Sn2GeSeTe2(11-20) (space group P3m1), 8.7 Å slab; HSE06@PBE; calculated band gap E_g: 1.1 eV
MoCoSi(110) (space group F-43m), 5.8 Å slab; RPBE; work function Φ: 4.4 eV
CoPt(001) (space group Pmma), 18.2 Å slab; MEAM (force field); surface energy σ: 2.1 J/m²
Hf2Zr2NbN5 (space group R3m), neutral N vacancy (next to 3 Nb and 3 Zr), 40-atom cell; AM05; DOS within ~0.4 eV of E_F: 0.343 states/eV per atom
HfTi3O8 (space group Cm), Nb dopant on a Ti site (site 1 of 3), with 16.7% niobium; RPBE (remark: doubtful); total magnetization of the cell: 0.355 Bohr magnetons; maximum local spin moment: 0.069 Bohr magnetons
Cu2InAlO4 (space group P-6m2), N dopant on an O site (site 4 of 4), with 12.5% nitrogen; LDA+U; total magnetization of the cell: 0.999 Bohr magnetons; maximum local spin moment: 0.277 Bohr magnetons
SrCaF4 (space group P4/mmm), neutral Ca vacancy, supercell size: 48 atoms; HSE06 hybrid DFT; calculated largest spacing between adjacent energy levels near the Fermi level: 8.557 eV; calculated energy gap between occupied and unoccupied states: 0.000 eV; total magnetization of the cell: 2 Bohr magnetons; maximum local spin moment: 0.203 Bohr magnetons
HfZrC2 (space group P4/mmm), neutral Zr-on-Hf antisite, supercell size: 32 atoms; revPBE; DOS within ~0.4 eV of E_F: 0.148 states/eV per atom
AuCuAl4 (space group I422); DFT (PBE); DOS within ~0.4 eV of E_F: 0.326 states/eV per atom
AsI3, atomically thin sheet; DFT-LDA; electron affinity (EA): 4.1 eV
Si2GeSn (space group P3m1), neutral H interstitial, 32-atom cell, from the pure elements; DFT (PBE) (remark: doubtful: it includes the strain energy of another functional's geometry); ΔE_f: 0.9 eV
ferruccite (NaBF4) (space group Cmcm), (001) surface, 6.9 Å film; DFT (PBE); calculated band gap E_g: 7.8 eV